First-principles data

compound & space group & method & density [g/cm³] & energy above competing phases [meV/atom] & cohesive energy [eV/atom] & states at Fermi level [per eV per atom] \\
\hline
Ni₃GeN & Pm-3m, No. 221 & r2SCAN & 8.07 & 216 & 4.51 & 0.85 \\